{"formula": "a single Cu adatom on Cu(100) with Al in a quarter of its top layer", "xc": "DFT-PBEsol", "remark": "not checked against measurements; the added element's arrangement is assumed", "hopping diffusion barrier E_hop along the lowest-barrier direction [eV]": 0.595, "adatom–surface atom exchange barrier, Eex [eV]": 0.954}
{"formula": "single Mo adatom on the W_0.75Ir_0.25 top layer of W(110)", "xc": "DFT-PBEsol", "remark": "not checked against measurements; the added element's arrangement is assumed", "hopping diffusion barrier E_hop along the lowest-barrier direction [eV]": 1.290}
{"formula": "a single Mo adatom on Ru(0001) with Sb in a quarter of its top layer", "xc": "DFT-PBEsol", "remark": "not checked against measurements; the added element's arrangement is assumed", "hopping diffusion barrier E_hop along the lowest-barrier direction [eV]": 1.238, "adatom–surface atom exchange barrier, Eex [eV]": 1.177}
{"formula": "a single Ru adatom on Mo(110), with half a layer of O in threefold hollows (2×1)", "xc": "rev-vdW-DF2", "remark": "the same calculation in r2SCAN+rVV10 missed its lab check on barriers; the adatom is metastable, as it's lower once it enters or rearranges the surface; it may sink or react before it hops", "hopping diffusion barrier E_hop along the lowest-barrier direction [eV]": 0.942, "activation energy for adatom hopping in the second easiest direction [eV]": 1.231}